{"compound": "MnCl3", "space_group": "P3_212, no. 153", "system": "ultrathin sheet, number of layers: 2", "method": "HSE06", "remark": "not the ground state", "maximum atom-resolved spin moment [μB]": 3.724}
{"compound": "Sr2ZrTiO6", "space_group": "P4/mmm", "method": "SevenNet-0 (machine-learned potential)", "cell volume per atom [A^3/atom]": 13.5}
{"compound": "MgPb3O4", "space_group": "P4mm, no. 99", "method": "PBEsol0", "calculated largest gap near E_F [eV]": 3.092, "calculated energy gap between occupied and unoccupied states [eV]": 3.092}
{"compound": "In6Ga6P9SbAs2", "space_group": "Pm, no. 6", "method": "PET-OMat-S (machine-learned potential)", "B_0 [GPa]": 60}
{"compound": "B27 FeB(001)", "system": "t_film = 4.0 Å", "method": "PBEsol", "net spin moment [μB per atom]": 0.99}
{"compound": "rocksalt KF(001)", "system": "t_film = 8.1 Å", "method": "PBE0@PBE", "calculated band gap [eV]": 7.75, "experimental value": "bulk KF (rocksalt, Fm-3m): band gap = 10.7 eV"}
{"compound": "C", "system": "P on a lattice site in a sheet, substitution level 1/32", "method": "r²SCAN", "VBM depth below vacuum [eV]": 4.62}
{"compound": "PdAu", "space_group": "R-3m", "system": "(11-20) surface, 7.2 Å film", "method": "PBE", "surface energy [J/m^2]": 1.27}
{"compound": "Nb2CN", "space_group": "Imm2", "system": "(100) surface, 6.0 Å film", "method": "PBE", "electron work function [eV]": 3.96}
{"compound": "Si2CGe", "space_group": "R3m, no. 160", "system": "As at the Ge position, substitution level 1/7", "method": "PBE", "lattice constant a [Å]": 3.451, "unit-cell edge length c [Å]": 17.87, "average nearest-neighbor distance at the 4-coordinate dopant site [Å]": 2.344, "ΔV/V (per-atom volumes) [%]": 0.580}
{"compound": "Sb2Se2Te", "space_group": "R-3m, no. 166", "system": "ultrathin sheet, 1-layer", "method": "PBE+D3(BJ)", "VBM depth below vacuum [eV]": 5.42}
{"compound": "B2 RuAl", "space_group": "Pm-3m", "system": "(110) surface, 12.5 Å film", "method": "PBE", "density of electronic states g(E) within roughly 0.2 eV on either side of the Fermi level [states/eV per atom]": 0.887}